crystal & symmetry & method & heat of formation [eV/atom] & experimental value \\
\hline
Ge3SSe2 & I4/mmm, tetragonal & DFT-PBE & -0.2 & - \\
naquite (FeSi) & - & PET-OMat-S (machine-learned potential) & -0.5 & formation enthalpy = -80.6 kJ/mol, or -0.418 eV/atom (298 K) \\